[binary-encounter-Bethe (BEB) theory on Hartree-Fock orbitals with an ωB97M-V threshold] gaseous AsH2I, name: iodoarsine (remark: not checked against measurements): total electron impact ionisation cross-section at 70 eV = 10.0 Å², total electron impact ionisation cross-section at 100 eV = 9.10 Å², total electron impact ionisation cross-section at 200 eV = 6.56 Å², total electron impact ionisation cross-section at 500 eV = 3.57 Å², total electron impact ionisation cross-section at 1000 eV = 2.10 Å²
[rev-vdW-DF2] reaction SiCl* → Cl* + Si* on Si-terminated hexagonal MoSi2(10-11) (remark: not checked against measurements): reaction energy E_rxn, non-interacting separate adsorbates = -0.20 eV
[HSE06] wurtzite AlN (P63mc), interstitial Ta, in the lowest form on its migration path (remark: the supercell may bias an open shell's anisotropy; not checked against measurements): algebraically smallest eigenvalue of P_ij, the elastic dipole tensor, in the +2 charge state with E_F at the valence-band edge (positive if the crystal expands) = 17.1 eV, second-largest principal value of the elastic dipole tensor P_ij at q = +2 with the Fermi level at the valence band edge (positive sign for expansion) = 20.4 eV, highest elastic dipole principal value for the defect with charge +2, Fermi level at the top of the valence band (expansion positive) = 40.4 eV
[LAK on r2SCAN geometries] a-InGaZnO (In:Ga:Zn = 2:1:3), H atom (neighbours Ga at 1.68 Å (which has 3 O), Zn at 2.01 Å (3 O); nearest O at 2.77 and 2.88 Å) at an O vacancy holding one H (charge +1; as H on metal; the missing O was bonded to 1 In, 1 Ga and 2 Zn; nearest metals Ga at 1.8 Å, Zn at 2.0 Å, Zn at 2.4 Å, In at 2.6 Å and Zn at 3.5 Å) (remark: such values missed their lab check, which had only other elements; a learned potential made the glass): NQCC C_Q for ²H = 0.053 MHz, EFG tensor asymmetry = 0.13
[PBEsol] Cl-for-W substitution at the CSL interface of tetragonal WSi2(110) and TiN(111) (N-terminated), Γ = 1/0.71 atoms/nm², 4:9 interface supercell, twisted by 0.2°, TiN lattice strained 1.2% and 0.4% (remark: not checked against measurements; an idealized interface, with no sites tried inside the TiN; the solute relaxes over 1 Å off that site): solute binding energy at the most stable site relative to a substitutional site in bulk WSi2, negative if bound = -4.23 eV
[RPBE ΔSCF on r2SCAN+rVV10 geometries] Mo(110), with half a layer of O in threefold hollows (2×1), surface O atom (bonded to 3 Mo, and to Hf of the adsorbate; 0.1 Å above the adsorbate-free surface's top heavy atom; one of 2 alike) beside reacted Hf(NMe2)4 (split into C6H18HfN3 (on Mo and O) and C2H6N (on Mo)), coverage 0.89 per nm² (remark: its lab check passed, but had no case like this; other products may be lower): O 1s core-electron binding energy (CEBE) from E_F on a scale anchored to one measured line = 530.76 eV
[r2SCAN+rVV10] Ru (0001), bare, full inhibitor layer of 1,2-ethanedithiol (bound by ethanedithiol → C2H5S2* + ½ H2), supercell area 1.57 nm², surface density 3.2 molecules per nm²: maximum pinhole diameter after loss of the most weakly bound molecule = 4.2 Å, van der Waals surface coverage = 0.84, diameter of the largest opening between the molecules = 1.9 Å, average height of each molecule's highest atom above the surface = 4.2 Å
[RPBE//rev-vdW-DF2] CH3O adlayer on Si-terminated C54-TiSi2(111), 1.36 nm² surface supercell (remark: not checked against measurements; the surface itself rearranges): average formation energy per adsorbate at a coverage of 2.9 nm⁻², relative to gas-phase CH4, H2O and H2 = 0.67 eV, average formation energy per adsorbate at a coverage of 5.9 nm⁻², relative to gas-phase CH4, H2O and H2 = 0.76 eV, average formation energy per adsorbate at a coverage of 7.3 nm⁻², relative to gas-phase CH4, H2O and H2 = 0.90 eV, average formation energy per adsorbate at a coverage of 8.1 nm⁻², relative to gas-phase CH4, H2O and H2 = 0.87 eV, average formation energy per adsorbate at a coverage of 8.8 nm⁻², relative to gas-phase CH4, H2O and H2 = 0.92 eV